DFT results

Formula & Symmetry & System & Functional & Result \\
\hline
LiCu2NbS4 & I-4 & - & r²SCAN & density 3.79 g cm⁻³; cohesive energy per atom 4.33 eV per atom \\
CaCuNiTe3 & No. 143 & - & r²SCAN & density 5.94 g cm⁻³; E_compound − E_competing phases 61 meV/atom; cohesive energy per atom 3.60 eV per atom; density of states at the Fermi energy 0.36 per eV per atom \\
InSSb & No. 166 & - & r2SCAN+rVV10 & bulk elastic modulus 27 GPa \\
Ag2O3Si & No. 19 & - & r2SCAN+rVV10 & E_form -1.60 eV per atom \\
NiO6W2 & No. 58 & - & r2SCAN+U & total magnetic moment per atom 0.00 μB per atom \\
BiHfNb3S & No. 99 & - & r²SCAN & density 9.60 g cm⁻³; E_compound − E_competing phases 26 meV/atom; cohesive energy per atom 5.72 eV per atom; density of states at the Fermi energy 0.41 per eV per atom \\
AgSbSe & No. 14 & (10-2) slab & r²SCAN & specific surface energy 0.15 J/m2 \\
MoNiO3 & No. 63 & - & r²SCAN & total magnetic moment per atom 0.00 μB per atom \\
Cs2NaOsO6 & Fmm2 & - & r²SCAN & E_form -1.42 eV per atom \\
BeCsS3V & No. 20 & - & r²SCAN & density 3.00 g cm⁻³; E_compound − E_competing phases 144 meV/atom; cohesive energy per atom 4.20 eV per atom \\
CrGe & No. 198 & (201) slab & r²SCAN & specific surface energy 1.10 J/m2 \\
CCr2Si2Y & No. 123 & double counting: fixed, bands: pbesol, kelvin: 600 & PBEsol+DMFT at 600 K with a fixed double counting & proportion of states on the magnetic ions at the poorer edge of the DMFT band gap, defined as 0 if the gap is absent or set by a broad band 0.00 % \\